{"compound": "elementary step RhCl(CO)₂* → RhCl(CO)* + CO* on Rh(211) in the presence of 7.5 preadsorbed CO per nm²", "system": "simulation cell of 1.07 nm² in the surface plane", "method": "harmonic transition-state theory on rev-vdW-DF2", "remark": "this method missed its lab check on clean surfaces' barriers; the saddle has no imaginary mode on a rigid slab; the saddle is mainly another motion than the bond's breaking; may be too fast, as any rise to the separated fragments isn't counted", "200 °C forward rate constant, log10(k/s⁻¹)": 11.3, "300 °C forward rate constant, log10(k/s⁻¹)": 11.5, "400 °C forward rate constant, log10(k/s⁻¹)": 11.6}
{"compound": "oxygen vacancy with incorporated hydrogen near the interface between amorphous HfO₂ and the amorphous SiO₂ beneath it", "system": "depth in a-SiO₂ = 0.8 Å, relative to interface 1", "method": "HSE06", "remark": "one site in one model; a metastable level; includes a wider rearrangement of the stack; this method missed its lab check", "E(0/-1) − EV, with EV of amorphous HfO₂ [eV]": 2.60}
{"compound": "clean Ru(0001)", "system": "surface Ru atom (bonded to H and 9 Ru; level with the adsorbate-free surface's top heavy atom) beside intact adsorbed Zr(NEtMe)4, areal coverage of 0.63 per square nanometer", "method": "r2SCAN+rVV10", "length of the Ru–H bond [Å]": 2.07, "min. Ru-Ru bond distance [Å]": 2.55, "largest bond length d(Ru–Ru) [Å]": 2.75}
{"compound": "rearranged form of amorphous SiO2 with free OH, then modified (added HF: 5.5 per nm²)", "system": "recoil ejection of HF from the surface, kick along the outward normal to the group HF as a whole, which has no covalent bonds to the surface and whose F lies 2.78 Å below the highest atom, 1.45 nm² cell at 0 K, one trajectory after a recoil of 1.144 eV", "method": "r2SCAN molecular dynamics", "remark": "may be off, as the trajectory didn't conserve energy well; a learned potential made the glass", "normal translational energy of HF at t = 134.8 fs [eV]": 0.36, "normal translational energy of HF at t = 163.3 fs [eV]": 0.26, "normal translational energy of HF at t = 197.8 fs [eV]": 0.19}
{"compound": "cobalt disilicide (CoSi₂)", "space_group": "Fm-3m, #225", "system": "Pt randomly substituted for Co, 2.9 defects per 100 lattice sites, i.e. 9% of the Co sublattice, static lattice, directionally averaged", "method": "PBEsol + Kubo-Greenwood", "remark": "the extrapolation to zero broadening is over 20% unsure", "residual resistivity ρ0 [μΩ-cm]": 4.9, "specific residual resistivity of the defects ρ0/c [μΩ cm per % of sites]": 1.7}
{"compound": "reaction Pt(MeCp)(CH3)3(g) + CH3CH2OH(g) → Pt(s) + cyclo[C(CH2)CHCHCHCH](g) + CH3CHO(g) + 3 CH4(g)", "method": "ωB97M(2) with measured sublimation enthalpies", "remark": "the same calculation in ωB97M-V missed its lab check", "reaction enthalpy ΔH at T = 298 K [eV]": -1.11}
{"compound": "the aqueous cleavage of the Si-Ge bond of SiH2(GeH3)-GeH3 (a cluster model of SiGe) by OH⁻", "system": "no further explicit waters, etchant at 1 mol/L, associative path", "method": "ωB97M-V/SMD//B3LYP-D4", "remark": "this method missed its lab check; with so few waters the separated reactants lie too high, so the etchant seems too reactive", "ΔG(separated reactants → product complex) at 25 °C [kJ mol⁻¹]": -79.5}
{"compound": "a-InGaO (In:Ga = 1:1)", "system": "In atom (bonded to 5 O; 3.83 Å from the defect) at an O vacancy holding one H (charge -1; as H on metal; the missing O was bonded to 4 In; nearest metals In at 2.0 Å, In at 2.1 Å, In at 2.3 Å, In at 2.4 Å and In at 3.8 Å)", "method": "r2SCAN", "remark": "not checked against measurements; a learned potential made the glass; it may ionize in a larger cell; metals trap two of the electrons, and in HSE06 such forms are almost never as stable as charge +1; without the cell's charged background, about 0.2 eV higher per unit of positive charge; with the core hole its sign may differ", "initial-state In 1s core-level binding energy shift relative to the In average in the defect-free film [eV]": -0.22, "initial-state ΔBE(In 1s) vs. the same atom without the defect [eV]": -0.08}
{"compound": "ZrF₄ (amorphous)", "system": "reaction Zr(acac)2* + F* + Hacac(g) → Zr(acac)3* + HF(g) at a top Zr atom (originally bonded to 6 F), lateral cell area of 1.39 nm²", "method": "RPBE//r2SCAN+rVV10", "remark": "not checked against measurements; a state may be metastable; crowded by its periodic images; one site of one small amorphous model", "reaction energy of ligand uptake [eV]": 1.92}
{"compound": "gas-phase dissociative ionization e⁻ + SiF3(NMe2) → SiF3 + NMe2⁺ (rearranged) + 2 e⁻", "method": "PBE0-D3(BJ)//ωB97X-D3(BJ)", "remark": "not checked against measurements", "thermochemical onset at 0 K [eV]": 10.20}
{"compound": "Zr/Zr(0001), single adatom at a B-type step", "method": "transition-state theory on RPBE with PBEsol's prefactor", "remark": "the same calculation in r2SCAN+rVV10 missed its lab check on barriers; the program warned about an electronic state; the slab's magnetism may be an artefact", "per-path rate constant for interlayer hopping down the step at 25 °C [s⁻¹]": 5.5e-11, "per-path rate constant for interlayer hopping down the step at 100 °C [s⁻¹]": 1.8e-06, "per-path rate constant for interlayer hopping down the step at 250 °C [s⁻¹]": 0.24, "per-path rate constant for interlayer hopping down the step at 400 °C [s⁻¹]": 170}
{"compound": "thermal ALD of TiSi2 on Si/Ti-terminated C54-TiSi2(131) (axes a < b < c) from TiI4, then SiH4, then H2", "system": "doses: 10 Pa for 2 s then 100 Pa for 10 s then 100 Pa for 10 s, with 5 s purges", "method": "a mean-field microkinetic model on RPBE//rev-vdW-DF2 (worse than guessing on published processes)", "remark": "this model missed its lab check; some by-products' volatility is assumed; saturation is unsure, as dense layers rebuild the surface; near this end, etching may be this functional's error", "atomic layer deposition window, upper temperature (scanned 50–400 °C) [°C]": 350}
{"compound": "bare Ir(111)", "system": "surface Ir atom (bonded to 9 Ir, and to W of the adsorbate; 0.1 Å above the adsorbate-free surface's top heavy atom) beside intact adsorbed W(NtBu)2(NMe2)2, coverage 0.63 per nm²", "method": "PBEsol ΔSCF on r2SCAN+rVV10 geometries", "remark": "its lab check passed, but had no case like this", "Ir 4f7/2 BE (vs. EF, one-point calibration to experiment) [eV]": 60.38, "Ir 4f7/2 BE shift from the substrate signal [eV]": -0.43}
{"compound": "wurtzite GaN", "space_group": "P63mc", "system": "Fe on Ga's site next to interstitial N, charge 0, spin 2, about Cs symmetry, nucleus: Fe with 5 N at 1.77 to 2.06 Å, part of the defect and with the most spin", "method": "HSE06", "remark": "transition-metal guests' couplings missed their lab check; the orbital term is left out, and may be large", "⁵⁷Fe isotropic HFC constant [MHz]": -15.3, "anisotropic ⁵⁷Fe hyperfine coupling constant b (A∥ = a + 2b) [MHz]": -3.22}
{"compound": "clean Ta(110)", "system": "reaction Mo(CO)6 → Mo(CO)5* + CO* (dissociative adsorption), 1.23 nm² slab cell", "method": "r2SCAN+rVV10", "remark": "the saddle covers only a later part of the step; the saddle may be that of another motion", "net Bader charge of the reacting Ta atom at the saddle point [e]": 0.41, "net Bader charge of the reacting Mo atom at the saddle point [e]": 1.25, "net Bader charge of the reacting C atom at the saddle point [e]": -0.36}
{"compound": "clean Si0.25Ge0.75(001)-2×1", "system": "band of the symmetric B-H stretch of BH2 bonded to Si (one mode per cell) at the reacting site after the step BH3(g) → BH2* + H* (at the two atoms of one dimer (bare Si and bare Si)), 2.5 nm² cell", "method": "rev-vdW-DF2", "remark": "the product may have lower forms", "harmonic frequency [cm^-1]": 2496}
{"compound": "A-lanthanum sesquioxide", "system": "Zn(La), charge +2, spin 3/2, about C3v symmetry, nucleus: La with 7 O at 2.30 to 2.70 Å, 2.7 Å from the atom with the most spin, mean of 3 alike", "method": "r2SCAN on HSE06 geometries", "remark": "a lower, rearranged state exists; the ground state is unsure; the isotropic part lacks core polarization", "isotropic part of the ¹³⁹La hyperfine tensor [MHz]": -1.71, "anisotropic ¹³⁹La hyperfine coupling constant b (A∥ = a + 2b) [MHz]": 10.2}
{"compound": "Mn replacing Si at the (103)[010] STGB in C11b MoSi₂", "system": "most energetically favourable site, 1 impurity atom per 0.99 nm²", "method": "r2SCAN", "shortest Mn-Si distance from the solute [Å]": 2.57, "shortest Mn-Mo distance from the solute [Å]": 2.64, "Bader partial charge of the Mn impurity atom [e]": 0.52, "atomic magnetic moment of the Mn solute, Hirshfeld partitioning [Bohr magnetons]": 3.42, "V_Vor(Mn solute) [Å^3]": 13.7}
{"compound": "*(CH₃)₃CNH₂ → *CH₃C(CH₂)(CH₃)NH₂ + *H on CO*-precovered Mo(110), 10.7 CO* nm⁻²", "system": "simulation cell of 1.12 nm² in the surface plane", "method": "rev-vdW-DF2", "C–H distance in the transition state, breaking bond [Å]": 1.58, "transition-state imaginary-mode wavenumber with immobile slab atoms, sign dropped [cm^-1]": 1066, "net adsorbate charge at the transition state from Bader analysis [e]": -0.08, "ZPE difference between transition state and initial state [eV]": -0.08}
{"compound": "gas-phase ion-pair formation e⁻ + Ti(NHMe)(NMe2)3 → Ti(NHMe)(NMe2)2⁺ + NMe2⁻ + e⁻", "method": "ωB97M-V//ωB97X-D3(BJ)", "remark": "not checked against measurements", "thermochemical onset at 0 K [eV]": 8.58}
{"compound": "the reaction SiHCl3* → SiHCl2* + Cl* on Si-terminated TaSi2(10-12) precovered with 3.9 N(CH3)2 per nm²", "system": "1.53 nm² cell", "method": "harmonic transition-state theory on RPBE//rev-vdW-DF2", "remark": "the barrier may be too low, as DFT didn't follow the whole path; the reactant is unbound in this method, so this means little", "200 °C forward rate constant, log10(k/s⁻¹)": -5.4, "300 °C forward rate constant, log10(k/s⁻¹)": -2.2, "400 °C forward rate constant, log10(k/s⁻¹)": 0.1}
{"compound": "Si(100)-(2×1) with the dangling bond of every dimer atom saturated by one H", "system": "C atom (in C5H7NiO2; bonded to H and 2 C) of the adsorbed product of the step Si-H* + Ni(acac)2 → Si-Ni(acac)* + Hacac, areal coverage of 0.85 per square nanometer", "method": "PBEsol ΔSCF on r2SCAN+rVV10 geometries", "remark": "not checked against measurements; the product may have lower forms", "core-level C 1s binding-energy shift (relative to C bonded to H and 2 C in gaseous Ni(acac)2) [eV]": -1.03}
{"compound": "m-zirconium(IV) oxide", "system": "Cl(O)–Si(Zr) pair, charge 0, spin 1/2, on the O site with 3 Zr at a mean 2.09 Å, about C1 symmetry, nucleus: O with 4 Zr at 2.12 to 2.31 Å, 2.12 Å from the atom with the most spin", "method": "r2SCAN on HSE06 geometries", "remark": "this charge is never the stable one; in a test radical the isotropic part was over 25% off the all-electron value", "isotropic hyperfine interaction with the oxygen-17 nucleus [MHz]": -3.18, "anisotropic part b of the ¹⁷O hyperfine interaction (A∥ = a_iso + 2b) [MHz]": -6.07}
{"compound": "H-terminated Si₀.₅Ge₀.₅(100)-(2×1) with one H per dimer atom", "system": "etch step (*Si)Si(OH)3 + H2O(g) → *SiH + Si(OH)4(g) (H2O breaking the last Si-Si back bond; once the site has reacted with 2 H2O), at the Si initially coordinated to three O (1.63, 1.64, 1.64 Å) and one Si (2.35 Å), cleavage of its 2.35 Å bond, 1.22 nm² surface cell", "method": "transition-state theory on HSE06-D3(BJ)//r2SCAN+rVV10 with a CCSD(T) cluster correction", "remark": "r2SCAN+rVV10 missed its lab check on barriers; one random arrangement of the alloy", "log10 reaction rate (s⁻¹ per free site, from gas, 1 Torr, 25 °C)": -16.0, "log10 reaction rate (s⁻¹ per free site, from gas, 1 Torr, 250 °C)": -8.3, "log10 reaction rate (s⁻¹ per free site, from gas, 1 Torr, 600 °C)": -4.2, "log10 of the rate constant in s⁻¹ for passage from the adsorbed state through the TS at 25 °C": -11.0, "log10 of the rate constant in s⁻¹ for passage from the adsorbed state through the TS at 250 °C": -1.2, "log10 of the rate constant in s⁻¹ for passage from the adsorbed state through the TS at 600 °C": 4.0}